Simulation summary

an adatom of N on free-standing monolayer phosphorene / dielectric-dependent range-separated hybrid r2SCAN (remark: the same atoms are lower as another defect; such values missed their lab check) / (+/0) donor level above the valence band 0.69 eV / donor ionization energy (+/0) 1.46 eV / vacuum-referenced (+1/0) charge transition level -5.07 eV / acceptor ionization energy (0/−) 1.24 eV / (0/−) acceptor level below the conduction band 0.91 eV / vacuum-referenced (0/-1) charge transition level -4.52 eV
substitutional Ge at a top-layer Ni site of the Ni-terminated δ-Ni₂Si(100) surface, b < a < c setting / rev-vdW-DF2 (remark: this method missed its lab check on pure metals) / seg. energy (ref. like site at depth 4.4 Å, negative favors this site) -2.52 eV
zinc blende AlN doped with 33.3% Gd on the cation sites, no applied stress, one SQS realization with cell contents Al₃₂Gd₁₆N₄₈ / r2SCAN+rVV10 / V per cation 25.45 Å3
cubic gallium arsenide, Nb substitutional on Ga (Nb_Ga), at the chemical-potential limit giving the lowest formation energy, Δμ(Nb) = -1.35 eV, Δμ(Ga) = -0.67 eV (elemental references) / r2SCAN with HSE06 band edges (remark: not checked against measurements) / defect formation energy at the valence band maximum (q = +2) 2.12 eV / defect formation energy at the valence band maximum (q = +1) 2.07 eV / defect formation energy at the valence band maximum (q = 0) 2.37 eV / defect formation energy at the valence band maximum (q = -1) 4.05 eV / defect formation energy at the valence band maximum (q = -2) 6.06 eV / formation energy with the Fermi level at midgap 2.37 eV